r2SCAN gives Pt_Al in α-Al2O3 (charge +1) (remark: such values missed their lab check) an O 1s BE(defective) − BE(pristine), initial state only, 3-atom mean for the lower-valued of 2 kinds of site at 2.0 Å from the defect centre of 1.26 eV, a mean O 1s BE shift vs. defect-free bulk in the initial-state approximation (3 atoms 2.0 Å from the defect centre, higher-valued of 2 groups at this distance) of 1.62 eV and an initial-state contribution to the O 1s XPS binding-energy shift from the pristine crystal, averaged over 3 atoms 3.2 Å from the defect centre of 0.40 eV.